DFT results

[PET-MAD-S 1.6+D3(BJ) (machine-learned potential)] rhombohedral Bi₈Te₉ in R3̄m, No. 166, (0001) plane strained biaxially by +2.25%, remaining dimensions unchanged: energy relative to the unstrained cell = 7.915 meV/atom, mean in-plane stress, positive in tension = 1.532 GPa